Calculated properties

W2Se3Te [P3m1] was studied in DFT (r2SCAN), where its computed energy band gap equals 0.97 eV.

Within DFT-PBEsol, intermetallic Ag7Cd [Cmmm] (under biaxial strain of +1% in the (010) plane) is found to have a V/N of 17.1 Å^3/atom.

Within DFT-PBE, Pb2MgF6 [P-3m1] is found to have a D_calc of 6.521 g/cc, an average nearest-neighbour interatomic distance of 2.297 angstrom, an a of 4.105 angstrom, a c-axis lattice parameter of 9.645 angstrom and an average nearest-neighbor distance at the 8-coordinate Pb site of 2.571 angstrom.

InGaCl2Br2 [C2/m] (-2% biaxial strain in the (100) plane) was studied in DFT (LDA), where its V/N equals 24.3 Å^3/atom.

A two-dimensional crystal of titanium selenide (TiSe2) (+2.4% in-plane biaxial strain) was studied in DFT-PBE, where its computed energy band gap equals 0.00 eV.

Within DFT (r2SCAN), silver copper germanide (AgCu2Ge) [Pm] is found to have a V/N of 14.2 Å^3/atom.

L10 PtZn (under biaxial strain of -1.2% in the (001) plane) was studied in MACE-MPA-0 (machine-learned potential), where its lowest zone-center optical phonon frequency (negative if imaginary) equals 136.0 cm-1.

Within DFT-PBE, magnesium zinc oxide (MgZn5O6) [Cm] (under biaxial strain of +0.8% in the (001) plane) is found to have an a of 17.20 angstrom, a unit cell dimension b of 3.320 angstrom, a c-axis lattice parameter of 5.240 angstrom, a D_calc of 4.963 g/cc, an average nearest-neighbour interatomic distance of 2.004 angstrom and a shortest Zn–neighbor distance in the first coordination shell of 2.007 angstrom.

Within PBE+D3(BJ), tungsten titanium rhenium sulfide (W2TiReS8) [P3m1] is found to have a magnetic moment per atom of 0.03 μB per atom.

Within revPBE+D3(BJ), hexagonal LaCl3 (under biaxial strain of +1.2% in the (0001) plane) is found to have a V/N of 26.3 Å^3/atom.

Within DFT-PBEsol, intermetallic Nb3W3PtAl [R3] is found to have an E_form of -0.17 eV per atom.

Within DFT-PBEsol, W3SeO12 [P4mm] (P = 4 GPa) (remark: doubtful) is found to have a D(E) averaged from about 0.4 eV below to about 0.4 eV above E_F of 0.092 states/eV per atom.

HfTi2NiSi4 [Pm] (+0.75% biaxial strain in the (100) plane) was studied in DFT (r2SCAN), where its V/N equals 15.3 Å^3/atom.

Within DFT-PBEsol, nickel copper nitride (Ni2Cu2N) [P4/mmm] (remark: without LO-TO splitting) is found to have a highest optical phonon frequency at Γ of 700 cm-1.

thallium tin chloride (Tl2SnCl6) [Fm-3m] (-3.6% (001) biaxial strain, out-of-plane dimension fixed) was studied in GLLB-SC, where its computed E_g^dir equals 4.185 eV.

Li16Nb2N8O [R-3] was studied in DFT (LDA), where its computed energy band gap equals 3.37 eV.